Simulation summary

| Formula | Space group | Case | Theory | Workfunction [eV] |
|---|---|---|---|---|
| Ti₃Nb₂C₃N₂ | R3̄m | (101̄7) facet | DFT (r2SCAN) | 3.14 |
| RuBe₃ | I4/mmm | (112) facet | DFT (r2SCAN) | 4.92 |